compound & symmetry & system & theory & remark & result \\
\hline
Ba2EuReO6(111) slab & Fm-3m, #225 & outermost layer a half layer of Eu, subsurface Ba & r²SCAN & - & WF 1.9 eV \\
(H3O)2ZrF6(11-2) slab & C2/c, #15 & outermost layer F, subsurface H & r²SCAN+rVV10 & - & mean in-plane tensile surface stress 0.3 N/m \\
Ag2CdSiSe2S2 & C2 & Sr on Ag's site, in the growth that favours it most & r²SCAN with HSE06 band edges & - & formation energy for EF in the middle of the band gap 1.53 eV \\
Na3SmBr6 & R-3, #148 & V(Br) & r²SCAN+rVV10 with HSE06 band edges & - & free-to-bound emission linewidth at 300 K (hole capture in charge state 0) 0.62 eV \\
La3CuSiSe7 & P63, #173 & Si(Cu), in the growth that favours it most & r²SCAN+rVV10 with HSE06 band edges & further charges may be stable & formation energy for EF in the middle of the band gap 1.09 eV \\
Sr2MnTe2F2(110) slab & P-4m2, #115 & outermost layer MnF2, subsurface Sr2Te2, from the bulk band edges & HSE & - & IP 6.7 eV \\
Ba4Fe3Se10(011) slab & P21/c, #14 & outermost layer Se, subsurface Ba and Se & r²SCAN+rVV10 & - & site-projected magnetic moment of the outermost Fe atoms 3.53 Bohr magnetons \\
Tl3Cu3Ta2S8 & C2 & Ti on Ta's site & r²SCAN+rVV10 with HSE06 band edges & further charges may be stable & acceptor ionization energy (1-/0) 0.23 eV; (1-/0) acceptor level below the conduction band 2.39 eV \\
Fe2B2O5(10-1) slab & P-1, #2 & outermost layer O, subsurface Fe, B and O & r²SCAN+U & - & surface energy γ 0.6 J/m^2 \\
Mn2Au5(001) slab & C2/m, #12 & outermost layer a half layer of Au, subsurface Au, Mn, Au, Au and Mn & r²SCAN & - & site-projected magnetic moment of the outermost Mn atoms 4.31 Bohr magnetons \\
CaGa2As2 & R-3m, #166 & C(As), in the growth that favours it most & r²SCAN with HSE06 band edges & - & formation energy for EF in the middle of the band gap 1.14 eV \\
α-Li3BO3 & - & H(i) & HSE & - & (1-/1+) transition level above the valence band 4.03 eV; (1-/1+) transition level below the conduction band 3.24 eV \\
C4H4BrCsN2O3 & P21/c & (001) surface, ending in H over O & r²SCAN+rVV10 & - & shift of the outer H atoms toward the vacuum, relative to the slab midplane 0.07 Å \\
K2GeAs2(130) slab & Ibam, #72 & outermost layer K, subsurface As and As & r²SCAN+rVV10 & - & mean in-plane tensile surface stress 0.2 N/m \\
La3CoInS7 & P63 & (10-10) surface, ending in half a plane of Co over S & r²SCAN & - & shift of the outer Co atoms toward the vacuum, relative to the slab midplane -0.80 Å \\
Ti2AlC MAX phase(10-10) slab & - & outermost layer Ti2Al, subsurface 2 C & r²SCAN & - & mean in-plane tensile surface stress 2.7 N/m \\
SrGaTaO5 & C2/c, #15 & Ga(Sr) & r²SCAN with HSE06 band edges & - & free-to-bound emission linewidth at 300 K (hole capture in charge state -1) 0.75 eV \\
Ag3P11 & Cm, #8 & V(P), site 4b at 0.33 0.28 0.27 & r²SCAN with HSE06 band edges & further charges may be stable & (1-/1+) transition level above the valence band 0.86 eV; (1-/1+) transition level below the conduction band 0.58 eV \\
Hf2Al4C5(10-11) slab & R-3m, #166 & outermost layer Al, subsurface C, Al, C and Al and, on the other side, outermost layer C, subsurface Hf & r²SCAN & - & mean surface energy γ 3.00 J/m^2; average of the principal surface stresses (mean of both faces, tension positive) -0.9 N/m \\
Ge(SO3)2 & P21/c, #14 & Ge(i) & r²SCAN with HSE06 band edges & further charges may be stable & zero-phonon line for hole capture in charge state 0 2.75 eV; relaxation energy for hole capture in charge state 0 1.35 eV; mean phonon energy of the q → q + 1 hole-capture transition with q = 0 55 meV; lower bound on the Huang–Rhys factor S for hole capture in charge state 0 24.5; classical hole capture barrier (q = 0) 0.36 eV; Eem (radiative h⁺ capture, initial charge 0) 1.40 eV \\
ordered Hf0.5Ti0.5O2(-111) slab & P-1, #2 & outermost layer O, subsurface O and O & r²SCAN & - & filled surface-state position with respect to the VB maximum 0.23 eV; mean in-plane tensile surface stress 2.7 N/m \\
CaSb2O4(401) slab & C2/m, #12 & outermost layer Sb (out of CaSb), subsurface O (out of SbO2), O, SbO (out of SbO2), Ca (out of CaSb) and O & r²SCAN+rVV10 & - & shift of the outer Sb atoms toward the vacuum, relative to the slab midplane 0.06 Å \\
Li6Ho(BO3)3 & P21/c & N on O's site, site 4e at 0.35 0.69 0.16 & r²SCAN with HSE06 band edges & 4f levels left out & (0/1+) donor level above the valence band 0.67 eV; donor ionization energy (0/1+) 5.92 eV; acceptor ionization energy (1-/0) 2.48 eV; (1-/0) acceptor level below the conduction band 4.10 eV \\
Zn2Si2AsP3 & C2 & Si vacancy & HSE & - & (3-/2-) triple acceptor level above the valence band 1.73 eV; (3-/2-) triple acceptor level below the conduction band 0.17 eV; (4-/3-) transition level above the valence band 1.88 eV; (4-/3-) transition level below the conduction band 0.02 eV \\